First-principles data

Task: estimate the PBEsol result for the (110) surface of orthorhombic HfSi2C3 [Cmc21, orthorhombic] (9.9 Å thin film).
Answer: E_vac − E_CBM 3.06 eV

Task: estimate the r2SCAN+D3(BJ)-ATM result for the (010) surface of monoclinic AlAsN2O [Cc, monoclinic] (8.7 Å thin film).
Answer: E_vac − E_CBM 4.04 eV